Calculated properties

## H-transfer step from adsorbed CH3C(CH2)CHC(CH3)CH2O to the Ru(10-11) surface, CH3C(CH2)CHC(CH3)CH2O* → CH3C(CH)CHC(CH3)CH2O* + H*
r2SCAN+rVV10//rev-vdW-DF2 results
remark: not checked against measurements
energy of reaction with all species adsorbed separately: -0.61 eV